| crystal | space group | case | functional | remark | result | expt. |
|---|---|---|---|---|---|---|
| ZnSe | P4/nmm | sheet, 1 layer | HSE06@PBE | - | computed smallest valence-to-conduction band gap at the same k-point 3.376 eV | bulk ZnSe (F-43m): band gap = 2.6 eV (300 K) |
| HfZrTi6N8 | Amm2 | - | LDA | doubtful: it includes the strain energy of another functional's geometry | mixing energy relative to ZrTi3N4 and HfTi3N4 in the Cmmm structure -0.152 meV per atom | - |